First-principles data

InGaZnO4 in P2/m, vacancy of In, Ga and Zn ordered in rows, charge 0, spin 1/2, on the In site with 6 O at a mean 2.19 Å, about C1 symmetry, nucleus: Zn with 5 O at 1.92 to 2.22 Å, 2.99 Å from the atom with the most spin; DD-PBE0 on HSE06 geometries (remark: the state is in doubt); ⁶⁷Zn quadrupolar coupling constant C$_{Q}$: 23.5 MHz; Voronoi spin population of the atom: 0.001 electrons
zinc oxide, N$_{\mathrm{O}}$-Zn$_{\mathrm{i}}$ pair, charge +2, spin 1/2, about C1 symmetry, nucleus: Zn with 4 O at 1.92 to 2.26 Å, 1 N at 2.11 Å and 5 Zn at 2.48 to 2.65 Å, part of the defect, 2.11 Å from the atom with the most spin; DD-PBE0 on HSE06 geometries (remark: the sign means little, as η is near 1); ⁶⁷Zn quadrupolar coupling constant C$_{Q}$: 16.3 MHz
silicon, Zn$_{\mathrm{Si}}$-Cu$_{\mathrm{i}}$ pair, charge +1, spin 1, about C3v symmetry, nucleus: Zn with 4 Si at 2.27 to 2.56 Å and 1 Cu at 2.34 Å, part of the defect, 2.55 Å from the atom with the most spin; r2SCAN on HSE06 geometries (remark: the ground state is unsure; probably depends on the cell's size); ⁶⁷Zn quadrupolar coupling constant C$_{Q}$: -40.6 MHz; Voronoi spin population of the atom: 0.152 electrons
wurtzite GaN in P63mc, Zn on Ga's site, charge 0, spin 1/2, about Cs symmetry, nucleus: Zn with 4 N at 1.98 to 2.15 Å, part of the defect, 2.15 Å from the atom with the most spin; DFT-HSE06; ⁶⁷Zn quadrupolar coupling constant C$_{Q}$: 39.2 MHz; η: 0.00; Voronoi spin population of the atom: 0.036 electrons; s contribution to the site's PAW-sphere spin magnetisation: -0.012 electrons; p contribution to the site's PAW-sphere spin magnetisation: 0.012 electrons; atomic d spin population ρ$_{d}$ (PAW sphere): 0.040 electrons
sinoite (disilicon dinitride oxide), Zn$_{\mathrm{Si}}$ defect, charge 0, spin 1, about C1 symmetry, nucleus: Zn with 1 O at 1.82 Å and 3 N at 1.92 to 1.99 Å, part of the defect, 1.95 Å from the atom with the most spin; r2SCAN on HSE06 geometries; ⁶⁷Zn quadrupolar coupling constant C$_{Q}$: 20.5 MHz; Voronoi spin population of the atom: 0.063 electrons